When monoclinic KCoClF₃ (Pc, No. 7) is calculated with a learned potential, which relaxed it where DFT didn't, the equilibrium volume predicted by a machine-learned interatomic potential is 16.65 Å^3/atom, the formation energy (MLIP relaxation, no DFT) is -2.155 eV per atom and the MLIP hull distance at the MLIP-optimized geometry is 110 meV per atom. We ran r²SCAN on LuMgPd (P-62m) and found that its volume is 20.6 Å^3/atom. When orthorhombic NaHoIn₈ (Amm2, No. 38) is calculated with r²SCAN (remark: 4f moments left out), the magnetization M is 0.00 μB/atom. When coccinite (HgI₂) is calculated with HSE, the calculated smallest direct gap is 2.05 eV. As measured, it has a band gap of 2.13 eV (tetragonal, 298 K).